Calculated properties

compound, case, method, remark, log10 of the equilibrium share of formula units existing as monomer at 100 °C, log10 of the equilibrium share of formula units existing as monomer at 200 °C, log10 of the equilibrium share of formula units existing as monomer at 300 °C, log10 of the equilibrium share of formula units existing as monomer at 400 °C
gaseous TiF4, 10 Pa in 100 Pa of N2, r2SCAN-D4//PBE0-D3(BJ), not checked against measurements, 0.0, 0.0, 0.0, 0.0
gaseous NbCl5, 10 Pa in 100 Pa of N2, ωB97M(2)//PBE0-D3(BJ), not checked against measurements, 0.0, 0.0, 0.0, 0.0